DFT results

Task: estimate the PBEsol+D3(BJ) result for Se substituting for S (site 3 of 3) in Ag2GaS3 (space group Cc) (1 in 24).
Answer: DOS near E_F (about ±0.4 eV) 0.519 states/eV per atom

Q: What does WC give for Ge5S2SeTe2(010) (space group Cm, No. 8) (4.0 Å slab)?
A: The IP is 4.87 eV.

Q: What does PET-MAD-S 1.6 (machine-learned potential) give for Sr2Sc2Bi2S (space group I4/mmm, No. 139)?
A: The VRH shear modulus G is 25.82 GPa, the E_Hill is 64.52 GPa, the c11 is 106.6 GPa, the c12 is 17.04 GPa, the c13 is 13.20 GPa and the c33 is 87.79 GPa.

Q: What does r2SCAN+SOC give for Rh4PtGa5 (space group P4/mmm, No. 123)?
A: The DOS near E_F (about ±0.2 eV) is 0.326 states/eV per atom.

Q: What does DFT (PBEsol) give for neutral antisite arsenic on the aluminum sublattice (site 4 of 4) in Al4N2PAs (space group R3m, No. 160) (32-atom host supercell)?
A: The DOS near E_F (about ±0.4 eV) is 0.185 states/eV per atom.

Task: estimate the r2SCAN+D3(BJ) result for neutral hydrogen at an interstitial site in Ga6NAs4Sb (space group Cm, No. 8) (36-atom host supercell).
Answer: DOS near E_F (about ±0.4 eV) 0.082 states/eV per atom

Task: estimate the HISS result for Ag2PbMnCl6 (space group R-3).
Answer: c44 10.49 GPa, max. atomic spin moment m_s 4.664 Bohr magnetons, Poisson's ratio from the Hill-averaged bulk and shear moduli 0.373, longitudinal acoustic velocity (polycrystalline average) 3.286 km/s, transverse sound velocity v_t of the polycrystalline aggregate 1.480 km/s and θ_D from elastic constants 166.8 K

Q: What does HSE06 hybrid DFT give for Cs2AuCuSe2(010) (space group C2/m, No. 12) (5.4 Å slab)?
A: The conduction band minimum below the vacuum level is 0.70 eV.

Task: estimate the SevenNet-0 (machine-learned potential) result for MgCr5TeSe7 (space group R3m).
Answer: B_0 64 GPa

Task: estimate the r2SCAN meta-GGA result for Cd4FeOSe4(100) (space group I-4, No. 82) (9.1 Å slab).
Answer: degree of spin polarisation around E_F -98.11 % and max. atomic spin moment m_s 3.393 Bohr magnetons

Task: estimate the r2SCAN meta-GGA result for Cu substituting for Pd (site 1 of 2) in TiAl3-type Pd3In (space group I4/mmm) (1 in 24).
Answer: substitutional energy 0.14 eV

Task: estimate the HSE06 hybrid DFT result for a (010) surface slab of AgInTiS3 (roughly 8 angstroms thick, using the ordered phase's crystallographic axes, outermost indium atoms replaced by lithium).
Answer: calculated direct gap E_g,dir 0.779 eV